First-principles data

With LDA, we obtain for a neutral vacancy on the Y sublattice (VY) in rhombohedral YSc2N [R-3m, No. 166] (36 atoms per supercell) a N(E) within ~0.4 eV of EF of 0.987 states/eV per atom.